| formula | symmetry | functional | lattice parameter along the a axis [angstrom] | cell parameter along the c axis [angstrom] |
|---|---|---|---|---|
| CoIrGe4 | P4/mmm, no. 123 | r2SCAN meta-GGA | 4.035 | 5.871 |